Calculated properties

Sc$_{4}$Ru$_{2}$PdGa (space group R$\bar{3}$m, No. 166), Cu$_{\mathrm{Ru}}$ defect, substituted fraction x = 1/8 by r2SCAN+D3(BJ) => density of states N(E) averaged over approximately E$_{F}$ ± 0.4 eV 0.476 states/eV per atom
Co$_{2}$HfSi$_{2}$ (space group I4/mmm, No. 139), Rh$_{\mathrm{Si}}$ defect, substituted fraction x = 1/10 by SG4 => density of states N(E) averaged over approximately E$_{F}$ ± 0.4 eV 0.608 states/eV per atom
YbScBi$_{4}$O$_{8}$I$_{2}$ (space group I4/mmm, No. 139) by HSE06 hybrid DFT => density of states N(E) averaged over approximately E$_{F}$ ± 0.4 eV 0.271 states/eV per atom
Ti$_{2}$WAl (space group Fm$\bar{3}$m, No. 225), Nb$_{\mathrm{Ti}}$ defect, substituted fraction x = 1/16 by optB88-vdW => density of states N(E) averaged over approximately E$_{F}$ ± 0.4 eV 0.681 states/eV per atom
PtNi$_{7}$Ge$_{5}$Si$_{3}$ (space group Pm, No. 6), Fe$_{\mathrm{Ni}}$ defect (site 2 of 7), substituted fraction x = 1/14 by r2SCAN meta-GGA => density of states N(E) averaged over approximately E$_{F}$ ± 0.4 eV 0.302 states/eV per atom
Zr$_{2}$Ta$_{2}$MoC$_{5}$ (space group C2/m, No. 12), P$_{\mathrm{C}}$ defect (next to 6 Ta), substituted fraction x = 1/15 by HSE06 hybrid DFT => density of states N(E) averaged over approximately E$_{F}$ ± 0.4 eV 0.178 states/eV per atom
UNiGa$_{5}$ (space group P4/mmm, No. 123) by r2SCAN meta-GGA (remark: not the ground state) => density of states N(E) averaged over approximately E$_{F}$ ± 0.4 eV 0.544 states/eV per atom, spin polarisation near the Fermi level 21.67 %, largest local spin magnetic moment μ$_{spin}$ 2.063 μ_B
HfAgGe$_{2}$ (space group P4/nmm, No. 129) by HSE06 hybrid DFT => density of states N(E) averaged over approximately E$_{F}$ ± 0.4 eV 0.340 states/eV per atom